DFT results

GeBiSbTe4, nanosheet
functional: GGA-PBEsol
wavenumber of the lowest-lying optical phonon at the Brillouin zone centre (negative if imaginary): 34.27 cm^-1

Au3NaSe2 in P-3m1, no. 164
functional: r²SCAN
wavenumber of the lowest-lying optical phonon at the Brillouin zone centre (negative if imaginary): -43.86 cm^-1

ordered CoGa0.5Al0.5 in P4/mmm, no. 123, uniaxially strained by +3% along [110]
functional: GGA-PBEsol
wavenumber of the lowest-lying optical phonon at the Brillouin zone centre (negative if imaginary): 177.1 cm^-1

TiS2, nanosheet, at the lattice parameters of TiSe2
functional: GGA-PBEsol
wavenumber of the lowest-lying optical phonon at the Brillouin zone centre (negative if imaginary): 102.8 cm^-1

t-Se, P = 4 GPa
functional: PBE+D3(BJ)
wavenumber of the lowest-lying optical phonon at the Brillouin zone centre (negative if imaginary): 139.7 cm^-1

CuRuTaTi in F-43m, no. 216, P = 2 GPa
functional: GGA-PBE
wavenumber of the lowest-lying optical phonon at the Brillouin zone centre (negative if imaginary): 122.6 cm^-1

SnSc2CoO6 in P-6m2, no. 187
functional: rigid-ion Morse (force field)
wavenumber of the lowest-lying optical phonon at the Brillouin zone centre (negative if imaginary): 65.79 cm^-1

BeMgO2 in P3m1, no. 156, +1.5% uniaxial deformation along [1-100], cell otherwise fixed
functional: GGA-PBEsol
wavenumber of the lowest-lying optical phonon at the Brillouin zone centre (negative if imaginary): 211.0 cm^-1
⟨ε∞⟩: 3.132
zero-frequency electronic refractive index (directional average): 1.770